DFT results

| Crystal | Symmetry | Case | Functional | Calculated band gap [eV] |
|---|---|---|---|---|
| VRh | Cmmm | uniaxial [001] strain of -0.8% | HSE06 | 0.00 |
| Nb5Fe | P4/mmm | - | HSE06 | 0.00 |
| Cs2BeO2 | I4/mmm | - | PBE0 | 4.92 |
| ScAl2N3 | I-4m2 | -2.25% [100] uniaxial strain, lateral dimensions fixed | RS-DDH | 3.80 |
| Au3TaTe4 | P-43m | - | r2SCAN | 1.33 |
| MgCdZnO3 | P3m1 | 15 GPa | MN15-L | 0.97 |
| NaBiHf2O6 | R3 | - | HSE06 | 4.46 |
| HfIrCu | Cmcm | -2.25% (010) biaxial strain | HSE06 | 0.00 |
| Cs4RbCuO2Te | P4/mmm | [110], [001] shear strain component = +2.25% | GW (G0W0 from r2SCAN) | 1.71 |
| LiYCl4 | C2/m | - | LDA | 3.59 |
| TaAg2 | Cmcm | - | SOGGA | 0.00 |
| Mg2Pd | I4/mcm | - | N12-SX | 0.00 |
| Sc4As3S | Cmmm | (001) in-plane biaxial strain of +2%, no out-of-plane cell relaxation | HISS | 0.00 |
| GaAl2As3 | I-4m2 | at 1 GPa | evGW0@r2SCAN | 1.66 |
| Sc2IrNi3 | R-3m | - | PBEsol | 0.00 |
| Sr3W2O9 | R-3m | using the Ba3W2O9 cell parameters | HSE06 | 3.95 |
| ordered K2Se0.5S2.5 | Cm | - | DD-RSH-CAM | 3.14 |
| CuAlO2 | I-42d | - | r2SCAN+D3(BJ)-ATM | 0.00 |
| Li2Ag2SeS | Pm | - | vdW-DF-C09 | 0.74 |
| MgHgBeS3 | Imm2 | (001) in-plane biaxial strain of -4.5%, no out-of-plane cell relaxation | HSE06 | 2.76 |
| MgLaCu2 | R-3m | - | HSE06 | 0.00 |
| Zn2Cd2SeTe3 | Amm2 | - | HSE06 | 1.38 |
| Nb3Ru6InGa2 | Immm | - | WC | 0.00 |
| Cs2Sn2BrCl5 | Cm | - | GW (G0W0 from HSE06) | 4.61 |